Relaxed structures from a DFT study of Na on Cd's site in Mg3CdTe4 (P-43m)

They can include metastable forms and reference structures, such as a clean host or a free molecule. Learned potentials proposed many of the starting structures, and made any amorphous part.

A periodic cell (Cd5Mg18NaTe24, charge +1), relaxed in DD-RSH-CAM:
48
Lattice="6.4584 -6.4584 6.4584 6.4584 -6.4584 -6.4584 6.4584 12.9167 0" pbc="T T T"
Te 11.219 -1.683 -4.84
Te 8.152 1.685 -4.841
Te 7.429 -5.486 -4.501
Te 11.923 5.461 -4.468
Mg 9.686 0.001 -3.231
Mg 9.608 -6.604 -3.027
Mg 6.317 -3.31 -3.026
Mg 13.066 3.295 -3.011
Mg 9.754 6.612 -3.014
Te 14.485 -1.604 -1.756
Te 4.897 1.606 -1.75
Te 8.112 -1.675 -1.671
Te 11.263 1.669 -1.664
Te 11.237 -4.827 -1.64
Te 8.135 4.824 -1.635
Te 8.144 -8.14 -1.307
Te 4.784 -4.78 -1.306
Mg 15.879 -3.494 -0.415
Mg 3.499 3.498 -0.421
Cd 12.923 -6.421 -0.001
Mg 9.667 -3.245 0.016
Cd 6.489 -0.006 -0.044
Cd 12.891 -0.003 -0.043
Mg 9.712 3.247 0.02
Cd 6.451 6.418 0.001
Mg 9.79 -9.772 0.147
Mg 9.598 9.772 0.145
Cd 6.463 -6.463 0.181
Te 11.284 -1.641 1.598
Te 4.765 -1.478 1.629
Te 14.613 1.478 1.624
Te 8.089 1.644 1.594
Te 7.941 8.139 1.643
Te 11.436 -8.133 1.65
Te 8.121 -4.775 1.716
Te 11.257 4.779 1.723
Mg 9.746 -6.519 3.135
Mg 6.368 -3.155 3.135
Mg 9.688 0.005 3.138
Mg 13.014 3.154 3.132
Mg 9.628 6.532 3.131
Mg 12.962 -3.163 3.18
Mg 6.412 3.164 3.179
Te 8.315 -8.303 4.599
Te 11.072 8.301 4.602
Te 8.04 -1.573 4.737
Te 11.339 1.579 4.74
Na 12.859 6.392 5.695

A periodic cell (Cd5Mg18NaTe24, net moment 1 μB), relaxed in DD-RSH-CAM:
48
Lattice="6.4584 -6.4584 6.4584 6.4584 -6.4584 -6.4584 6.4584 12.9167 0" pbc="T T T"
Te 8.183 -4.736 -4.801
Te 11.304 -1.599 -4.818
Te 8.068 1.598 -4.819
Te 11.204 4.745 -4.815
Mg 9.691 -6.443 -3.243
Mg 6.487 -3.229 -3.235
Mg 9.686 0 -3.22
Mg 12.877 3.228 -3.241
Mg 9.686 6.427 -3.249
Te 11.139 -11.135 -1.719
Te 14.523 4.844 -1.667
Te 11.305 8.064 -1.667
Te 8.245 11.125 -1.727
Te 11.284 -4.826 -1.633
Te 14.556 -1.658 -1.646
Te 8.103 -1.639 -1.62
Te 11.273 1.633 -1.619
Te 4.82 1.656 -1.645
Te 8.091 4.819 -1.634
Cd 12.918 -6.49 -0.026
Mg 3.296 -3.281 0.027
Mg 9.682 -3.251 0.009
Mg 16.109 -3.273 0.009
Cd 6.466 0.029 -0.021
Cd 12.913 -0.031 -0.021
Mg 9.693 3.246 0.008
Mg 3.268 3.276 0.002
Mg 16.079 3.269 0.024
Cd 6.461 6.48 -0.028
Cd 12.917 6.454 0.015
Te 11.29 -8.113 1.626
Te 11.279 -1.652 1.629
Te 4.835 -1.611 1.621
Te 14.539 1.61 1.628
Te 8.094 1.652 1.63
Te 8.076 8.11 1.625
Te 8.091 -4.835 1.656
Te 11.278 4.835 1.657
Mg 9.722 -6.462 3.223
Mg 6.46 -3.205 3.219
Mg 12.923 -3.232 3.219
Mg 9.686 0 3.196
Mg 6.449 3.231 3.221
Mg 12.901 3.2 3.221
Mg 9.652 6.469 3.225
Te 8.116 -1.637 4.8
Te 11.255 1.63 4.807
Na 6.465 -6.456 6.377

A periodic cell (Cd5Mg18NaTe24, charge -1), relaxed in DD-RSH-CAM:
48
Lattice="6.4584 -6.4584 6.4584 6.4584 -6.4584 -6.4584 6.4584 12.9167 0" pbc="T T T"
Na 6.463 -6.449 -6.442
Te 8.17 -4.741 -4.752
Te 11.3 -1.602 -4.816
Te 8.075 1.597 -4.816
Te 11.211 4.746 -4.762
Mg 9.695 -6.423 -3.234
Mg 6.484 -3.225 -3.228
Mg 12.923 -3.213 -3.228
Mg 9.689 -0.001 -3.209
Mg 6.448 3.209 -3.229
Mg 12.886 3.225 -3.234
Mg 9.682 6.42 -3.24
Te 8.09 -8.087 -1.659
Te 14.585 -1.65 -1.652
Te 4.789 1.644 -1.652
Te 11.282 8.082 -1.657
Te 11.317 -4.821 -1.621
Te 8.09 -1.615 -1.607
Te 11.288 1.612 -1.606
Te 8.061 4.816 -1.627
Mg 3.227 -3.218 -0.053
Mg 16.144 3.215 -0.052
Cd 12.933 -6.509 -0.017
Mg 9.685 -3.245 -0.007
Mg 16.142 -3.245 0.039
Cd 6.433 0.033 -0.008
Cd 12.944 -0.037 -0.007
Mg 3.234 3.243 0.037
Mg 9.69 3.24 -0.009
Cd 6.446 6.498 -0.02
Cd 12.916 6.455 -0.031
Te 11.289 -8.12 1.609
Te 8.094 -4.829 1.625
Te 11.281 -1.652 1.631
Te 4.811 -1.613 1.609
Te 8.092 1.65 1.631
Te 14.56 1.612 1.611
Te 11.278 4.825 1.623
Te 8.084 8.115 1.608
Mg 9.679 -6.505 3.207
Mg 6.422 -3.232 3.2
Mg 9.686 -0.002 3.211
Mg 12.945 3.23 3.204
Mg 9.692 6.499 3.205
Te 4.771 -4.767 4.742
Te 14.597 4.765 4.745
Te 8.114 -1.659 4.789
Te 11.259 1.651 4.792

A periodic cell (Cd5Mg18NaTe24, net moment 1 μB), relaxed in DD-RSH-CAM:
48
Lattice="6.4584 -6.4584 6.4584 6.4584 -6.4584 -6.4584 6.4584 12.9167 0" pbc="T T T"
Te 8.179 -4.773 -4.79
Te 11.299 -1.598 -4.808
Te 8.07 1.601 -4.795
Te 11.23 4.735 -4.791
Mg 9.691 -6.41 -3.206
Mg 6.516 -3.237 -3.24
Mg 12.902 -3.216 -3.214
Mg 9.7 0.01 -3.205
Mg 6.458 3.229 -3.229
Mg 12.871 3.231 -3.205
Mg 9.696 6.4 -3.244
Te 8.082 -8.079 -1.654
Te 4.822 -4.824 -1.677
Te 11.3 -4.814 -1.597
Te 8.096 -1.617 -1.622
Te 14.558 -1.642 -1.632
Te 11.279 1.626 -1.587
Te 4.809 1.67 -1.63
Te 8.073 4.824 -1.631
Mg 16.142 3.213 -0.076
Cd 12.923 -6.486 0.007
Mg 9.686 -3.215 -0.001
Mg 16.106 -3.248 0.042
Cd 6.46 0.032 -0.019
Cd 12.917 -0.033 0.012
Mg 9.665 3.236 -0.001
Mg 3.238 3.27 0.039
Cd 6.444 6.477 -0.023
Cd 12.917 6.455 -0.016
Mg 3.319 -3.304 0.084
Te 11.264 -8.145 1.633
Te 8.063 -4.79 1.621
Te 4.816 -1.578 1.625
Te 14.578 1.638 1.639
Te 8.077 1.657 1.643
Te 11.237 4.858 1.619
Te 8.049 8.118 1.623
Te 11.268 -1.64 1.656
Mg 9.764 -6.353 3.125
Mg 12.787 3.149 3.126
Mg 6.41 -3.199 3.221
Mg 9.653 -0.002 3.221
Mg 9.644 6.502 3.225
Te 14.812 4.55 4.526
Te 11.237 8.13 4.732
Te 8.091 -1.649 4.816
Te 11.23 1.634 4.82
Na 12.917 6.455 6.454

A periodic cell (Cd5Mg18NaTe24, charge +3, net moment 2 μB), relaxed in DD-RSH-CAM:
48
Lattice="6.4584 -6.4584 6.4584 6.4584 -6.4584 -6.4584 6.4584 12.9167 0" pbc="T T T"
Te 7.419 -5.502 -4.784
Te 11.272 -1.654 -4.779
Te 8.119 1.66 -4.784
Te 11.896 5.45 -4.732
Mg 12.865 -3.304 -3.224
Mg 9.684 -0.005 -3.199
Mg 6.518 3.295 -3.224
Mg 9.565 -6.518 -3.116
Mg 6.414 -3.35 -3.128
Mg 12.948 3.33 -3.089
Mg 9.781 6.531 -3.101
Te 10.854 -10.852 -1.992
Te 2.085 -2.056 -1.979
Te 8.122 -1.723 -1.669
Te 11.187 -4.831 -1.629
Te 14.449 -1.617 -1.643
Te 4.937 1.604 -1.647
Te 11.244 1.699 -1.648
Te 8.186 4.827 -1.616
Te 4.82 -4.806 -1.437
Te 14.518 4.845 -1.438
Mg 15.859 -3.508 -0.328
Mg 3.557 3.523 -0.343
Cd 12.881 -6.361 0.023
Cd 6.592 -0.024 -0.016
Cd 12.793 0.005 -0.009
Cd 6.507 6.371 0.035
Mg 9.677 -3.236 0.059
Mg 9.705 3.236 0.073
Cd 6.445 -6.444 0.193
Mg 3.301 -3.261 0.235
Mg 16.068 3.299 0.198
Te 14.601 1.493 1.635
Te 11.404 -8.155 1.659
Te 11.269 -1.647 1.675
Te 4.794 -1.486 1.67
Te 8.11 1.638 1.672
Te 7.982 8.166 1.688
Te 8.101 -4.807 1.767
Te 11.284 4.813 1.784
Mg 9.87 -6.407 3.141
Mg 12.905 3.042 3.14
Mg 6.51 -3.045 3.158
Mg 9.698 0.006 3.225
Mg 9.508 6.404 3.155
Te 8.058 -1.561 4.863
Te 11.348 1.574 4.859
Na 12.811 6.351 5.294

A periodic cell (Cd5Mg18NaTe24, charge +2, net moment 1 μB), relaxed in DD-RSH-CAM:
48
Lattice="6.4584 -6.4584 6.4584 6.4584 -6.4584 -6.4584 6.4584 12.9167 0" pbc="T T T"
Te 11.263 -1.65 -4.799
Te 8.131 1.666 -4.812
Te 7.404 -5.49 -4.642
Te 11.896 5.462 -4.586
Mg 9.673 -0.008 -3.214
Mg 6.51 3.289 -3.243
Mg 9.583 -6.555 -3.103
Mg 6.352 -3.34 -3.07
Mg 12.992 3.305 -3.068
Mg 9.771 6.59 -3.045
Te 10.872 -10.865 -2.011
Te 1.832 -1.811 -1.822
Te 11.212 -4.838 -1.659
Te 8.108 -1.704 -1.67
Te 14.472 -1.63 -1.688
Te 4.922 1.588 -1.691
Te 11.253 1.674 -1.669
Te 8.162 4.831 -1.626
Te 14.566 4.801 -1.396
Te 4.812 -4.8 -1.346
Mg 15.877 -3.535 -0.375
Mg 3.571 3.524 -0.385
Cd 12.892 -6.393 0.007
Mg 9.68 -3.244 0.016
Cd 6.533 -0.033 -0.01
Cd 12.84 0.003 -0.025
Mg 9.703 3.228 0.029
Cd 6.51 6.416 0.041
Mg 3.183 -3.156 0.097
Mg 9.663 -9.653 0.239
Cd 6.459 -6.458 0.188
Te 11.279 -1.657 1.629
Te 14.6 1.462 1.618
Te 8.109 1.628 1.637
Te 11.44 -8.134 1.652
Te 8.156 -4.82 1.724
Te 4.78 -1.53 1.661
Te 11.294 4.75 1.731
Te 8.018 8.167 1.684
Mg 6.534 -3.096 3.107
Mg 9.564 6.375 3.105
Mg 9.788 -6.523 3.19
Mg 9.72 0.006 3.182
Mg 13.033 3.126 3.176
Mg 6.415 3.152 3.198
Te 8.071 -1.566 4.806
Te 11.376 1.578 4.8
Na 12.73 6.408 5.538
